Within a collision-limit estimate on CCSD(T)//PBE0-D3(BJ), the gas-phase reaction Pt(MeCp)Me3 → Pt(MeCp)Me2 + Me (remark: not checked against measurements) is found to have an upper bound on log10(k∞/s⁻¹) at 200 °C of -5.8, an upper bound on log10(k∞/s⁻¹) at 300 °C of -1.5 and an upper bound on log10(k∞/s⁻¹) at 400 °C of 1.5.